First-principles data

rev-vdW-DF2 on r2SCAN+rVV10 geometries run on amorphous Hf2Si2O5N2, reaction Si-O + NH3 → Si-NH2 + H-O of one molecule with one Si-O bond, lowest found in a search over such bonds (remark: barely checked against measurements; a learned potential made the glass; probably about 0.2 eV too low, to judge by coupled cluster on molecules; the search is unsure in glasses with a metal) finished: TS energy (relative to the isolated molecule and bare glass) = 0.52 eV
TASK on r2SCAN geometries run on AlP (F-43m) with C on 6.25% of the P sites (1.5×10²¹ cm⁻³), periodic array of neutral dopants, at the undoped r2SCAN lattice, no spin-orbit coupling (remark: the same calculation in HSE06 missed its lab check) finished: computed Δ(EC − EV) on doping for the host-like band edges = -0.028 eV
CCSD(T)//ωB97X-D3(BJ) run on MoCl3 + SiCl4 abstraction channel of the gas-phase MoCl4 + SiCl3 reaction (remark: the same calculation in ωB97M-V missed its lab check on activation energies; its basis overbinds saddles with such heavy atoms, so the barrier is probably too low) finished: ΔH‡ for the quartet channel at T = 298 K referenced to the isolated reactants = -14.8 kJ mol⁻¹
r2SCAN run on amorphous In-Ga-Zn oxide (In:Ga:Zn = 1:4:1), O atom (bonded to 2 Ga and 1 Zn; 3.21 Å from the defect) at interstitial H (charge +1; as a hydroxyl; nearest metals Ga at 2.3 Å, In at 2.8 Å, Ga at 3.0 Å, Zn at 3.1 Å and Ga at 3.2 Å) (remark: not checked against measurements; a learned potential made the glass; includes a lasting rearrangement of the glass; without the cell's charged background, about 0.2 eV higher per unit of positive charge; with the core hole its sign may differ) finished: initial-state oxygen 1s core-electron binding energy minus its mean value in the film without defects = -0.38 eV, initial-state contribution to the O 1s binding energy shift, referenced to the same atom with no defect present = -0.22 eV
HSE06-D3(BJ)//r2SCAN+rVV10 run on fluorine-terminated m-ZrO2(-111) with a F surface density of 18.0 nm⁻², ligand transfer F* + SiCl(CH3)3 → Cl* + SiF(CH3)3, which hands Cl to a top Zr atom (originally bonded to 5 F and 3 O), A = 1.33 nm² per surface cell (remark: not checked against measurements; the starting site has a lower form; the surface is metastable, as it has a lower form) finished: ΔE_ads before reaction (negative if bound) = -0.71 eV, energy of reaction from the isolated reactants to the adsorbed products, without desorption = -0.67 eV, E_rxn for the most stable form of the surface found, isolated reactants to isolated products = -0.02 eV
HSE06-D3(BJ) on r2SCAN+rVV10 geometries run on PtSSe(S-Pt-Se)/PtS2, halfway between AbC AbC and AbC BcA, PtSSe on top and its atoms listed from the bottom, stacking written from the bottom layer up, anion sites capitalized, lattice mismatch fully accommodated by strain (remark: not checked against measurements; sensitive to the layer spacing, which this method didn't relax) finished: total energy relative to the AbC AbC-stacked bilayer = 87.76 meV per unit cell
r2SCAN run on InGaZnO4:Te (R3m, 11.1% substitution on the Ga site, [Te] = 1.4×10²¹ cm⁻³), Ga and Zn each in their own layers, supercell of neutral dopants, lattice constants from undoped r2SCAN, m dopant site (remark: not checked against measurements; the cell's shape limits the site symmetry; another form is close in energy, and other methods may prefer it) finished: mean NN distance dNN of Te = 2.168 angstrom, shortest bond length around Te = 2.078 angstrom, maximum Te–ligand bond length = 2.449 angstrom, displacement Δr of Te relative to the host lattice site = 0.41 angstrom, avg. NN bond length of the replaced host atom (undoped) = 1.932 angstrom
HSE06 (partly with r2SCAN force constants) + T-matrix and Boltzmann transport run on 4H-silicon carbide, Cd_{Si}, polytype 4H, Si h-site, defect charge +1, spin 2S = 3, no carrier-phonon scattering, N_def = 1×10²⁰ cm⁻³ (remark: the same calculation in r2SCAN missed its lab check on dopants that give free carriers; the defect's scattering is probably a little low; leaves out scattering by the defect's spin or reorientation; from a small supercell, whose images affect the defect strongly) finished: average rate of phonon scattering by defects at 2 THz = 1.9 ns⁻¹, average rate of phonon scattering by defects at 3 THz = 45 ns⁻¹, average rate of phonon scattering by defects at 4 THz = 600 ns⁻¹, average rate of phonon scattering by defects at 6 THz = 55 ns⁻¹, average rate of phonon scattering by defects at 8 THz = 77 ns⁻¹, average rate of phonon scattering by defects at 12 THz = 100 ns⁻¹
BEEF-vdW + harmonic transition-state theory on rescaled rev-vdW-DF2 geometries and vibrations run on diffusion of subsurface O toward the Pd(111) surface, 6 O adatoms per cell (10.1 per nm²), the least tightly bound one going from its lowest-energy absorbed state 2.15–4.3 Å deep to the lowest-energy one up to 2.15 Å deep, the rest staying on the surface (remark: not checked against measurements; the saddle leads to a state with another adatom moved) finished: log₁₀(k/s⁻¹) at 200 °C = 9.0, log₁₀(k/s⁻¹) at 300 °C = 9.8, log₁₀(k/s⁻¹) at 400 °C = 10.3
HSE06 on r2SCAN geometries run on amorphous In-Ga-Zn oxide (In:Ga:Zn = 2:3:1), O atom (bonded to 1 In and 2 Ga; 2.97 Å from the defect) at an O vacancy (charge +2; the missing O was bonded to 1 In and 2 Ga; nearest metals Ga at 2.4 Å, In at 2.5 Å, Ga at 3.4 Å, In at 3.4 Å and Ga at 3.4 Å) (remark: such values missed their lab check; a learned potential made the glass; includes a lasting rearrangement of the glass) finished: ¹⁷O quadrupole coupling constant (C_Q) = 4.82 MHz
r2SCAN run on amorphous In-Ga-Zn oxide (In:Ga:Zn = 1:3:6), Ga atom (bonded to 4 O; 3.40 Å from the defect) at interstitial H (charge -1; as H on metal; nearest metals Zn at 1.6 Å, Zn at 1.7 Å, Zn at 2.9 Å, Zn at 3.1 Å and Zn at 3.2 Å) (remark: such values missed their lab check; a learned potential made the glass; usually not the lowest form at this charge; includes a lasting rearrangement of the glass) finished: nuclear quadrupole coupling constant C_Q of ⁷¹Ga = 15.8 MHz, asymmetry parameter of the nuclear quadrupole interaction = 0.33
BEEF-vdW on rev-vdW-DF2 geometries run on bare Al(111) surface, ordered monolayer of the phosphonic acid C7H9O3P (R-PO(OH)2 → RPO3H* + ½ H2, R = benzyl), molecular coverage 4.15 nm⁻², 2 per periodic cell (remark: not checked against measurements) finished: work function Φ of the uncoated substrate = 4.27 eV
r2SCAN+rVV10 run on clean GaAs(110), F atom (bonded to Mo; one of 6 alike) of intact adsorbed MoF6, coverage = 0.74/nm2 finished: d(F–Mo) = 1.98 angstrom, Δz above the uppermost heavy atom of the adsorbate-free surface = 0.7 angstrom
rev-vdW-DF2 run on atomic I adsorbed on Co/Si-terminated CoSi(100) precovered with 0.6 iPr-dad per nm², 1.56 nm² cell, iPr-dad: 1,4-diisopropyl-1,4-diazabutadiene (remark: this method missed its lab check on clean surfaces) finished: binding energy to the surface (negative if bound) = -2.89 eV
PBEsol on HSE06 geometries run on silicon, Co_{i}, charge 0, spin 1/2, about D3d symmetry, nucleus: Co with 6 Si at 2.33 Å, part of the defect and with the most spin (remark: not checked against measurements; not HSE06's ground state; another electronic state than HSE06's; not a gapped ground state in this method) finished: cobalt-59 electric quadrupole coupling constant eQV_zz/h = 1.54 MHz
r2SCAN+rVV10 run on OH-terminated α-cristobalite SiO2(101) with 4.9 single Si-OH groups per nm², band of the bend of OH bonded to B (mixed with the Si-O stretch of O bonded to B and Si; B-O stretch of O bonded to B and Si; the higher in wavenumber of 2 such; one mode per cell) at the reacting site before the step B-O-H* + HfCl4 → B-O-HfCl3* + HCl (earlier: BCl3 binds at O-H and loses Cl as HCl, then H2O replaces the grafted group's Cl with OH, releasing HCl (twice)), A_cell = 1.6 nm² finished: contribution of the assigned motion to the band = 40 %
harmonic transition-state theory on RPBE//rev-vdW-DF2 run on TaI5(a) → TaI4(a) + I(a) on Al-terminated Al3Ta(110) predosed to a coverage of 17.2 H atoms/nm², lateral cell area: 1.4 nm² (remark: the surface itself rearranges; the search may have missed a lower arrangement of the layer; may include a further rebuilding of the surface; any barrier to entering the layer is left out; may be too fast, as any rise to the separated fragments isn't counted) finished: log10 of the unblocked reaction probability per gas-surface encounter at 300 °C (no blocking by the layer) = -4.6
r2SCAN + a Boltzmann size-effect model run on tetragonal WNi4 (space group I4/m), J ∥ [001] on (110), single crystal, Fuchs-Sondheimer-type diffuse surfaces with p = 0 (remark: not checked against measurements; its bulk resistivity comes from a calculation that missed its lab check) finished: 295 K resistivity of a 5 nm-thick film = 25.9 uOhm cm, 295 K resistivity of a 10 nm-thick film = 21.9 uOhm cm, 295 K resistivity of a 20 nm-thick film = 20.0 uOhm cm
HSE06 ΔSCF on r2SCAN geometries run on h-boron nitride (space group P63/mmc), V_{N}-H_{i} complex, at the measured lattice, charge 0, atom: B with 2 N at 1.44 to 1.51 Å, 1.3 Å from the defect (remark: such values missed their lab check, which had only other elements) finished: EB(B 1s) − EB(B 1s, perfect crystal) = -0.02 eV
PBEsol run on grain-boundary diffusion of Si in the Σ9 (114)[1-10] symmetric tilt boundary of bcc Mo (remark: the same calculation in r2SCAN missed its lab check) finished: diffusion activation energy along [1-10], including any defect formation = 2.14 eV, diffusion activation energy along [22-1], including any defect formation = 3.85 eV
r2SCAN+rVV10 run on antipolar orthorhombic (Pbca) ZrO2 doped with 6.25 cat.% Sn, εxx = εyy = -2% referred to the polar phase's (111) plane, this phase's own lowest-energy orientation, one SQS realization, Zr30Sn2O64 finished: average Bader charge per Sn atom = 2.61 e, average Bader charge per Zr atom = 2.69 e, average Bader charge per O atom = -1.34 e
r2SCAN run on tetragonal titanium trialuminide (space group I4/mmm), Br bound to the Al vacancy, lowest in energy of the symmetry-distinct Al sites (remark: not checked against measurements) finished: common logarithm of the vacancy content per matrix atom that puts half of the Br in Br–vacancy complexes at 100 °C = -70.0, common logarithm of the vacancy content per matrix atom that puts half of the Br in Br–vacancy complexes at 400 °C = -38.6, common logarithm of the vacancy content per matrix atom that puts half of the Br in Br–vacancy complexes at 800 °C = -24.1
r2SCAN+rVV10 run on substrate-free Hf0.5Zr0.5O2 film 6 cation layers thick, cut parallel to the (010) plane of the antipolar Pbca crystal, planes indexed in a 10.0 × 5.2 × 5.1 Å lattice, alternating hafnium and zirconium planes, 2 F replacing oxygen at each of 2 site(s) per 51 Å² per face (remark: not checked against measurements) finished: interlayer spacing between cation layers 1 and 2 (numbered from the surface with the higher vacuum level) = 2.590 angstrom, interlayer spacing between cation layers 2 and 3 (numbered from the surface with the higher vacuum level) = 2.628 angstrom, interlayer spacing between cation layers 3 and 4 (numbered from the surface with the higher vacuum level) = 2.614 angstrom, interlayer spacing between cation layers 4 and 5 (numbered from the surface with the higher vacuum level) = 2.627 angstrom, interlayer spacing between cation layers 5 and 6 (numbered from the surface with the higher vacuum level) = 2.590 angstrom
RPBE run on cubic nickel disilicide (space group Fm-3m), Ti_{i} (remark: not checked against measurements; the real crystal may never be dilute in its defects) finished: relative formation energy of Ti (most stable site = 0) under extreme Si-rich conditions, at which a native defect forms at no energy cost = 0.12 eV